compound  symmetry  method  result
Th2SiGeSe2  Immm  r2SCAN  density of states within about 0.4 eV of the Fermi energy 0.185 states/eV per atom; highest Γ-point phonon frequency of the simulation cell 299.7 cm-1
Cu1 Rh2 Ru1 Sc8  I4/mmm  SOGGA11  density of states within about 0.4 eV of the Fermi energy 1.053 states/eV per atom